Computed values

When Ir substituting for Si in orthorhombic SiS2 (Ibam) (1 in 16) is calculated with HSEsol, the calculated highest occupied to lowest unoccupied eigenvalue gap is 1.401 eV, the total spin moment ms of the cell is 1 μ_B and the highest spin magnetic moment among all atomic sites is 0.494 μ_B.

We ran optB88-vdW on a neutral Y-on-Sc antisite (site 2 of 2) in YSc7N8 (Fm-3m) (32-atom cell) and found that its calculated highest occupied to lowest unoccupied eigenvalue gap is 0.000 eV.

We ran HSE12s on Ru substituting for Fe in AgFeF4 (Cmcm) (1 in 6) (remark: not the ground state) and found that its calculated highest occupied to lowest unoccupied eigenvalue gap is 2.872 eV, its total spin moment ms of the cell is 26 μ_B and its highest spin magnetic moment among all atomic sites is 4.340 μ_B.

When Be substituting for Ge in α-PbO2-type GeO2 (Pbcn) (1 in 16) is calculated with HSE (remark: doubtful: the k-mesh, or the interpolation on it, may be too coarse), the calculated highest occupied to lowest unoccupied eigenvalue gap is 0.124 eV.

When a Ga dopant on a Ge site (GaGe) in CaGeO3 perovskite (Pnma) (substituted fraction x = 1/8) is calculated with HSE (remark: doubtful: a missing or small moment may come from starting with too little spin, or none), the calculated highest occupied to lowest unoccupied eigenvalue gap is 0.000 eV.

When a neutral vacant S site (VS) (site 1 of 4) in SnGe4S4Te (Cm) (cell size N_atoms = 30) is calculated with r²SCAN, the calculated highest occupied to lowest unoccupied eigenvalue gap is 0.000 eV.

We ran LDA+SOC on an Au dopant on a Zn site (AuZn) in PbZnF6 (R-3) (substituted fraction x = 1/4) and found that its calculated highest occupied to lowest unoccupied eigenvalue gap is 0.015 eV.

When neutral Li in an interstitial position (Li_i) in CdTlNaTe2 (C2/m) (cell size N_atoms = 30) is calculated with HSE, the calculated highest occupied to lowest unoccupied eigenvalue gap is 0.000 eV.

When ZnFePO5 (P-1) is calculated with HSE, the calculated highest occupied to lowest unoccupied eigenvalue gap is 3.403 eV and the highest spin magnetic moment among all atomic sites is 4.114 μ_B.

When a Cr dopant on a Ta site (CrTa) in TaLaBa2O6 (R-3) (substituted fraction x = 1/4) is calculated with SOGGA, the calculated highest occupied to lowest unoccupied eigenvalue gap is 0.000 eV.

We ran HSE on Br substituting for Se (site 3 of 3) in Cd2Hg3Se3Te2 (Cm) (1 in 9) and found that its calculated highest occupied to lowest unoccupied eigenvalue gap is 0.000 eV.

We ran BEEF-vdW on a Sb dopant on a Sn site (SbSn) in SnHfS2Se2 (P-3m1) (substituted fraction x = 1/4) and found that its calculated highest occupied to lowest unoccupied eigenvalue gap is 0.000 eV.

We ran HSE on the neutral Ni self-interstitial (Ni_i) in BiNiLa (F-43m) (cell size N_atoms = 24) and found that its calculated highest occupied to lowest unoccupied eigenvalue gap is 0.061 eV.

When a Cl dopant on an O site (ClO) (site 1 of 3) in IrS2O8 (C2/m) (substituted fraction x = 1/24) is calculated with r2SCAN50, the calculated highest occupied to lowest unoccupied eigenvalue gap is 4.106 eV, the total spin moment ms of the cell is 2 μ_B and the highest spin magnetic moment among all atomic sites is 0.680 μ_B.

When an As dopant on a S site (AsS) (site 1 of 3) in CdAg2SiS4 (Pmn21) (substituted fraction x = 1/16) is calculated with TPSSh, the calculated highest occupied to lowest unoccupied eigenvalue gap is 0.710 eV, the total spin moment ms of the cell is 0.999 μ_B and the highest spin magnetic moment among all atomic sites is 0.285 μ_B.

When AlGa4In3As8 (Amm2) is calculated with DFT-LDA, the calculated highest occupied to lowest unoccupied eigenvalue gap is 0.022 eV.

We ran DD-r2SCANH on Au substituting for Zn in wurtzite ZnO (P63mc) (1 in 18) and found that its calculated highest occupied to lowest unoccupied eigenvalue gap is 1.861 eV, its total spin moment ms of the cell is 1 μ_B and its highest spin magnetic moment among all atomic sites is 0.367 μ_B.

We ran HSE on Sn4Zn4Ag8S4Te11I (P1) and found that its calculated highest occupied to lowest unoccupied eigenvalue gap is 0.000 eV.

When a neutral Rb vacancy (7-fold site) in RbMnO2 (P-1) (24-atom cell) is calculated with LDA+U (remark: not the ground state), the calculated highest occupied to lowest unoccupied eigenvalue gap is 0.775 eV.

When a Te dopant on an As site (TeAs) (site 2 of 2) in In4As3Sb (P-4m2) (substituted fraction x = 1/12) is calculated with GGA-PBEsol, the calculated highest occupied to lowest unoccupied eigenvalue gap is 0.000 eV.

When Te substituting for I (site 2 of 4) in MoI3 (Pmmn) (1 in 24) is calculated with DFT-LDA, the calculated highest occupied to lowest unoccupied eigenvalue gap is 0.196 eV.

When a Ni dopant on a Zn site (NiZn) in chalcopyrite SnZnAs2 (substituted fraction x = 1/8) is calculated with HSE (remark: doubtful: the run may have ended in a false, metastable or unconverged electronic or spin state), the calculated highest occupied to lowest unoccupied eigenvalue gap is 0.000 eV, the total spin moment ms of the cell is 0.250 μ_B and the highest spin magnetic moment among all atomic sites is 0.344 μ_B.

We ran BEEF-vdW on a Se dopant on a S site (SeS) (next to 1 Ag, 1 Sc and 2 Sn) in SnAgScS4 (Imma) (substituted fraction x = 1/16) and found that its calculated highest occupied to lowest unoccupied eigenvalue gap is 0.182 eV.

When TlK (P63/mmc) is calculated with vdW-DF2, the calculated highest occupied to lowest unoccupied eigenvalue gap is 0.000 eV.